Within phonons alone in r²SCAN, at 300 K, Zr2CN in R-3m (spin-orbit: if heavy) is found to have a ρ_ph(300 K) from r2SCAN with any SOC correction of 12.76 μΩ·cm and an electron MFP at 300 K (r²SCAN, incl. SOC correction if any) of 8.7 nm.

SrCoSiH in P4/nmm, #129 (spin-orbit: if heavy) was studied in phonons alone in r²SCAN, at 300 K, where its ρ_ph(300 K) from r2SCAN with any SOC correction equals 28.76 μΩ·cm and its electron MFP at 300 K (r²SCAN, incl. SOC correction if any) equals 11.6 nm.

Ta₃C₂N in R3̄m, #166 (spin-orbit: if heavy) was studied in the Boltzmann equation for a metal (on r²SCAN's electron-phonon coupling, with PBEsol's spin-orbit correction), where its ρ_ph(300 K) from r2SCAN with any SOC correction equals 54.45 μΩ·cm, its ρ_ph(300 K) along the best-conducting direction (r2SCAN, SOC-corrected where applicable) equals 45.36 μΩ·cm, its ρ_max/ρ_min over directions (r2SCAN, SOC-corrected where applicable) equals 1.33, its electron MFP at 300 K (r²SCAN, incl. SOC correction if any) equals 4.3 nm, its Drude transport lifetime τ_tr at T = 300 K equals 9.3 fs and its line resistivity at 8 nm linewidth and 300 K (square cross-section, r2SCAN with any spin-orbit coupling correction) equals 66.4 μΩ·cm.

YHfTaB₆ in P6mm, #183 (spin-orbit: if heavy) was studied in the Boltzmann equation for a metal (on r²SCAN's electron-phonon coupling, with PBEsol's spin-orbit correction), where its ρ_ph(300 K) from r2SCAN with any SOC correction equals 11.30 μΩ·cm, its ρ_ph(300 K) along the best-conducting direction (r2SCAN, SOC-corrected where applicable) equals 9.81 μΩ·cm, its ρ_max/ρ_min over directions (r2SCAN, SOC-corrected where applicable) equals 1.66, its electron MFP at 300 K (r²SCAN, incl. SOC correction if any) equals 25.9 nm, its Drude transport lifetime τ_tr at T = 300 K equals 30.9 fs and its line resistivity at 8 nm linewidth and 300 K (square cross-section, r2SCAN with any spin-orbit coupling correction) equals 30.3 μΩ·cm.